Formula; Space group; Method; Remark; Result
In₂Al₃P₄Sb; #160; SevenNet-l3i5 (machine-learned potential); -; ΔHf -0.34 eV/atom
Ca₃MgCuAg; #139; PBEsol; -; "longitudinal wave velocity of the polycrystalline aggregate 4.019 km/s; transverse elastic wave velocity in the polycrystal 2.160 km/s; Debye temperature ΘD from the average sound velocity 244.7 K"
MnAlPb; #107; r²SCAN; doubtful: it relaxed to a cell whose proportions differ from the given one's by over 8%; ΔHf 0.16 eV/atom
RuNiSn4; R-3m; PET-OMat-S (machine-learned potential); -; bulk modulus B0 83 GPa